Computed values

compound, space group, case, theory, work function Φ [eV]
AsNbNi, "Pnma, No. 62", "(100)-oriented surface, 12.5 Å film", TM, 4.89
Ir2PdTi3, "P4/mmm, No. 123", "(110)-oriented surface, 8.1 Å film", PBEsol, 4.18
TiMo2, P-3m1, "(10-10) surface, 7.6 Å film", HSE06, 3.91
Al2PtYZn, "I4mm, No. 107", "(100)-oriented surface, 8.2 Å film", r²SCAN, 4.23
PdSi2Ti2, "P4/mbm, No. 127", "(100)-oriented surface, 6.2 Å film", r²SCAN, 3.78
Ti2CrZn, P4/mmm, "(110) surface, 6.5 Å film", TM, 4.42
Si3Ti2V, "Amm2, No. 38", "(010)-oriented surface, 3.7 Å film", HISS, 4.40
ScZrRuCo, F-43m, "(110) surface, 6.7 Å film", r²SCAN, 4.20
Nb4Ti4Zn, "I4/mmm, No. 139", "(100)-oriented surface, 14.0 Å film", r²SCAN, 3.54
CHf2Ni, "Cmcm, No. 63", "(110)-oriented surface, 16.4 Å film", LDA, 3.65
In4GaTe4Se, Imm2, "(100) surface, 8.5 Å film", PBEsol, 4.51
CHf2, "Fd-3m, No. 227", "(110)-oriented surface, 8.1 Å film", HSE06, 3.33